DFT results

compound  space group  case  functional  result  measured
Mn3Co2Si3  P63/mcm, hexagonal  -  r2SCAN  atomic volume 11.9 Å3/atom  -
wurtzite lithium chloride  -  partner: Li(001)  PET-OMAD, on a structure that it relaxed and DFT didn't  interfacial work of adhesion to (001)-oriented lithium, with both relaxation and energies from an ML potential rather than DFT 0.33 J m⁻²; wetting ratio Wad/2γ with Li(001) (ML potential at its own optimized geometry, not DFT-optimized) 0.39; MLIP interfacial energy with Li(001) (MLIP-relaxed geometry, no DFT relaxation) 0.32 J m⁻²  -
CaZn(CO3)2  I-42d, tetragonal  -  r2SCAN  theoretical density 3.29 g cm⁻³; cohesive energy of the solid 5.53 eV/atom  CaZn(CO3)2 (minrecordite, R-3): density 3.445 g/cm³ (calculated from measured cell, X-ray density)
MnFe6PtN2  P4/mmm, tetragonal  -  r2SCAN  calculated bandgap energy 0.00 eV  -